Computed values

trigonal MnSi2B2O8 (P321, trigonal), double counting: following, bands: pbesol, kelvin: 600 by PBEsol+DMFT at 600 K → magnetic ions' share of the states at the poorer edge of the gap by DMFT, taken as 0 if there is no gap or a wide band sets it 76 %
tetragonal BeP2 (I-42d, tetragonal) by r²SCAN+rVV10 → density 2.29 g/cm³, cohesive energy 3.92 eV/atom [experiment: BeP2 (phase not stated): density = 2.49 g/cm³]
rhombohedral La2MgSiO6 (R-3, rhombohedral) by r²SCANh → calculated least direct gap 5.49 eV, density 6.44 g/cm³, energy above competing phases 38 meV/atom
monoclinic NiPtS2 (P2/m, monoclinic) by r²SCAN+rVV10 → magnetic moment 0.0 μB/atom